wurtzite AlN with Mg on 12.5% of the cation sites and Si on 12.5% of the cation sites, stress-free, one quasi-random Al36Mg6Si6N48 cell / r2SCAN+rVV10 / mean Al charge state from Bader partitioning, positive for electron loss 2.50 e / mean Si charge state from Bader partitioning, positive for electron loss 3.15 e / mean Mg charge state from Bader partitioning, positive for electron loss 1.69 e / mean N charge state from Bader partitioning, positive for electron loss -2.48 e
cubic rocksalt (B1) AlN with zinc and zirconium substituting 4.17% and 4.17% of the cations, respectively, zero stress, one Al₄₄Zn₂Zr₂N₄₈ special quasirandom structure (SQS) / r2SCAN+rVV10 / mean Al charge state from Bader partitioning, positive for electron loss 2.54 e / mean Zr charge state from Bader partitioning, positive for electron loss 2.38 e / mean Zn charge state from Bader partitioning, positive for electron loss 1.21 e / mean N charge state from Bader partitioning, positive for electron loss -2.48 e
h-BN-like Al₀.₆₇Sc₀.₃₃N with 12.5% Hf and 4.17% compensating vacancies on the cation sublattice, constrained to be planar, zero stress, one Al₂₄Sc₁₆Hf₆N₄₈ special quasirandom structure (SQS) / r2SCAN+rVV10 / mean Al charge state from Bader partitioning, positive for electron loss 2.51 e / mean Sc charge state from Bader partitioning, positive for electron loss 1.89 e / mean Hf charge state from Bader partitioning, positive for electron loss 2.33 e / mean N charge state from Bader partitioning, positive for electron loss -2.17 e
wurtzite Al₀.₇₅Sc₀.₂₅N:Si with 12.5% cation-site substitution and 4.17% of cation sites vacant for charge compensation, zero stress, one Al₂₈Sc₁₂Si₆N₄₈ special quasirandom structure (SQS) / r2SCAN+rVV10 / mean Al charge state from Bader partitioning, positive for electron loss 2.50 e / mean Si charge state from Bader partitioning, positive for electron loss 3.14 e / mean Sc charge state from Bader partitioning, positive for electron loss 1.89 e / mean N charge state from Bader partitioning, positive for electron loss -2.32 e
aluminum-doped Hf₀.₅Zr₀.₅O₂ in the polar Pca2_1 phase, Al on 12.5% of cation sites with compensating V_O on 3.12% of O sites, (001) film, 0% biaxial strain, one Hf₁₄Zr₁₄Al₄O₆₂ SQS / r2SCAN+rVV10 (remark: a more distorted form of the stress-free polar phase is lower) / mean Al charge state from Bader partitioning, positive for electron loss 2.59 e / mean Hf charge state from Bader partitioning, positive for electron loss 2.72 e / mean Zr charge state from Bader partitioning, positive for electron loss 2.68 e / mean O charge state from Bader partitioning, positive for electron loss -1.39 e
antipolar orthorhombic (Pbca) Hf0.5Zr0.5O2 with Al on 6.25% of the cation sites, compensating vacancies on 1.56% of the O sites and uncompensated vacancies on 1.56% of the O sites, stress-free, one quasi-random Hf15Zr15Al2O62 cell / r2SCAN+rVV10 / mean Al charge state from Bader partitioning, positive for electron loss 2.59 e / mean Hf charge state from Bader partitioning, positive for electron loss 2.73 e / mean Zr charge state from Bader partitioning, positive for electron loss 2.60 e / mean O charge state from Bader partitioning, positive for electron loss -1.37 e
Al-doped m-ZrO₂ (P21/c), 6.25 cat% Al, with 1.56% compensating O vacancies, epitaxially strained to the (001) plane of the polar phase at +3% biaxial strain, in its own lowest-energy orientation, single Zr₃₀Al₂O₆₃ SQS / r2SCAN+rVV10 / mean Al charge state from Bader partitioning, positive for electron loss 2.59 e / mean Zr charge state from Bader partitioning, positive for electron loss 2.68 e / mean O charge state from Bader partitioning, positive for electron loss -1.36 e
yttrium-doped wurtzite Al₀.₆₇Sc₀.₃₃N (16.7% of cation sites), (0001) film, +3% biaxial strain, one Al₂₄Sc₁₆Y₈N₄₈ SQS / r2SCAN+rVV10 / mean Al charge state from Bader partitioning, positive for electron loss 2.48 e / mean Sc charge state from Bader partitioning, positive for electron loss 1.89 e / mean Y charge state from Bader partitioning, positive for electron loss 1.98 e / mean N charge state from Bader partitioning, positive for electron loss -2.20 e
layered hexagonal AlN alloyed with Sc (50% of the cation sublattice), flat layers imposed, zero stress, one Al₂₄Sc₂₄N₄₈ special quasirandom structure (SQS) / r2SCAN+rVV10 / mean Al charge state from Bader partitioning, positive for electron loss 2.50 e / mean Sc charge state from Bader partitioning, positive for electron loss 1.88 e / mean N charge state from Bader partitioning, positive for electron loss -2.19 e
h-BN-like Al₀.₆₇Sc₀.₃₃N with 6.25% Si and 2.08% compensating vacancies on the cation sublattice, constrained to be planar, zero stress, one Al₂₈Sc₁₆Si₃N₄₈ special quasirandom structure (SQS) / r2SCAN+rVV10 / mean Al charge state from Bader partitioning, positive for electron loss 2.51 e / mean Sc charge state from Bader partitioning, positive for electron loss 1.88 e / mean Si charge state from Bader partitioning, positive for electron loss 3.11 e / mean N charge state from Bader partitioning, positive for electron loss -2.28 e
w-AlN with Zn at 18.8% of the metal sites and charge-balancing vacancies at 6.25% of the N sites, zero stress, one Al₃₉Zn₉N₄₅ special quasirandom structure (SQS) / r2SCAN+rVV10 / mean Al charge state from Bader partitioning, positive for electron loss 2.49 e / mean Zn charge state from Bader partitioning, positive for electron loss 1.02 e / mean N charge state from Bader partitioning, positive for electron loss -2.37 e
random wurtzite Al0.5In0.5N alloy / r2SCAN / mean QTAIM (Bader) charge of Al 2.49 e / mean QTAIM (Bader) charge of In 1.55 e / mean QTAIM (Bader) charge of N -2.02 e
wurtzite AlN co-doped with Be (4.17% of cation sites) and Si (4.17% of cation sites), zero stress, one Al₄₄Be₂Si₂N₄₈ special quasirandom structure (SQS) / r2SCAN+rVV10 / mean Al charge state from Bader partitioning, positive for electron loss 2.50 e / mean Be charge state from Bader partitioning, positive for electron loss 1.73 e / mean Si charge state from Bader partitioning, positive for electron loss 3.15 e / mean N charge state from Bader partitioning, positive for electron loss -2.50 e
layered hexagonal AlN alloyed with In (8.33% of the cation sublattice), flat layers imposed, lattice-matched in plane to wurtzite (0001), biaxially strained by +1%, one SQS supercell (Al₄₄In₄N₄₈) / r2SCAN+rVV10 / mean Al charge state from Bader partitioning, positive for electron loss 2.52 e / mean In charge state from Bader partitioning, positive for electron loss 1.65 e / mean N charge state from Bader partitioning, positive for electron loss -2.45 e
layered hexagonal Al₀.₆₇Sc₀.₃₃N alloyed with Ga (16.7% of the cation sublattice), flat layers imposed, zero stress, one Al₂₄Sc₁₆Ga₈N₄₈ special quasirandom structure (SQS) / r2SCAN+rVV10 / mean Al charge state from Bader partitioning, positive for electron loss 2.51 e / mean Sc charge state from Bader partitioning, positive for electron loss 1.88 e / mean Ga charge state from Bader partitioning, positive for electron loss 1.69 e / mean N charge state from Bader partitioning, positive for electron loss -2.16 e
rock salt AlN with Si on 18.8% of the cation sites and compensating vacancies on 6.25% of the cation sites, stress-free, one quasi-random Al36Si9N48 cell / r2SCAN+rVV10 / mean Al charge state from Bader partitioning, positive for electron loss 2.54 e / mean Si charge state from Bader partitioning, positive for electron loss 3.16 e / mean N charge state from Bader partitioning, positive for electron loss -2.50 e